Calculated properties

- Sn₂PbCd₂S₅ (space group C2/m, monoclinic): HSE06 hybrid DFT average volume per atom 23.5 Å³ per atom